Calculated properties

Formula; Space group; System; Functional; Result
Ga1 N1 Zr2; P63/mmc, hexagonal; -; r²SCAN; "G-modulus 99 GPa; E 244 GPa"
Ca2 O8 Sn3; P63mc, hexagonal; -; HSE06; "lattice contribution to the a-axis thermal conductivity at 300 K (HSE06 + BTE) 8.77 W m⁻¹ K⁻¹; κph,b (300 K, HSE06 BTE) 8.77 W m⁻¹ K⁻¹; κL along c at 300 K (HSE06, phonon BTE) 4.71 W m⁻¹ K⁻¹; Λ50 at 300 K (phonon BTE, HSE06) 55.3 nm; orientation-averaged phonon thermal conductivity at 300 K excluding phonon-isotope scattering (BTE with the HSE06 hybrid functional) 7.55 W m⁻¹ K⁻¹; 4-phonon scattering normalised by total scattering for heat-transporting modes at 300 K (phonon Boltzmann equation, HSE06 hybrid DFT) 2.4 %"
GeSi7; P-43m; -; a photodiode's simulation (drift-diffusion, with HSE06's gap and AMSET on r2SCAN's bands); "bandwidth (BW) as a photodiode 101.41 GHz; product of 3 dB bandwidth and QE 15.73 GHz; saturation photocurrent density 13996.8 A/cm²; photodiode quantum efficiency (QE) at 580 nm 16 %"
Ga1 In1 Te4 Zn1; I-4, tetragonal; -; r2SCANh; average volume per atom 32 Å³/atom
Na2CuO2; Cmc21; -; r²SCAN; average volume per atom 12 Å³/atom
Cs1 Pb12; I4/mmm, tetragonal; -; linear response in r2SCAN; λ 1.53
C3 Co1 N3 Sr3; P63/m, hexagonal; -; Boltzmann equation in r2SCAN; "r2SCAN coherence fraction κC/(κP + κC) at 300 K 12.24 %; ratio of κL in the most conductive direction to that in the least conductive at 300 K (Boltzmann transport, r²SCAN) 1.80; 300 K lattice thermal conductivity (LTC) in the lowest-κ direction from r2SCAN Boltzmann transport calculations 1.81 W m⁻¹ K⁻¹; r2SCAN average phonon linewidth-to-frequency ratio at 300 K 3.5 %; average lattice thermal conductivity at 300 K from the Boltzmann transport equation with r2SCAN 2.30 W m⁻¹ K⁻¹"
Pd12 Te1; R-3, rhombohedral; (10-11) surface plane; GGA-PBEsol; specific surface energy 1.7 J m⁻²
F6 H6 O2 Ti1; P321, trigonal; -; HSE06; calculated band gap Eg 7.1 eV
Ac1 Bi1 Li1; P-6m2, hexagonal; (20-21) surface plane; GGA-PBEsol; specific surface energy 0.8 J m⁻²
NaPt5Be4; Pmmm; -; r²SCAN; compression modulus 81 GPa
Na1 Nb5 O15 Rb4; Pm, monoclinic; (011) surface plane; r²SCAN; specific surface energy 0.8 J m⁻²
Ga4GeSb2Te; I-42m; -; G₀W₀@r2SCAN; "p-type Fermi surface complexity factor Nv*K* from G0W0 1.0; minimum directional hole effective mass (G₀W₀) 0.28 m_e; mh* (G0W0, heaviest direction) 0.32 m_e; assured hole complexity factor (G0W0) 1.0; assured m*_DOS,h (G₀W₀) 0.28 m_e"
Bi4O5Cl2; P21/c; -; r2SCAN+rVV10; "G-modulus 17 GPa; E 43 GPa"
rhombohedral yttrium oxyfluoride; R-3m, rhombohedral; -; DD-RSH-CAM with spin-orbit coupling; calculated energy by which the lowest direct gap exceeds the band gap with the DD-RSH-CAM functional 0.00 eV
La1 Na1 O6 Sb1 Sc1; P21, monoclinic; temperature: 300; r²SCAN; c-axis phonon thermal conductivity κph at T = 300 K (Boltzmann transport equation, r²SCAN meta-GGA) 2.39 W m⁻¹ K⁻¹